[r2SCAN and r2SCAN+rVV10] monoclinic Pt2TeSe3 (space group C2/m): optical dielectric constant = 15.8, lattice contribution to the permittivity ε_latt = 0.80, optical refractive index = 3.98, double refraction = 1.166, optical reflectivity at photon energies below E_g = 0.358, α_e = 28.9 Å³ per formula unit
[HSE06 hybrid DFT] orthorhombic phosphorus nitride imide (space group P212121): optical dielectric constant = 3.44, optical refractive index = 1.85, double refraction = 0.106, optical reflectivity at photon energies below E_g = 0.090, α_e = 4.15 Å³ per formula unit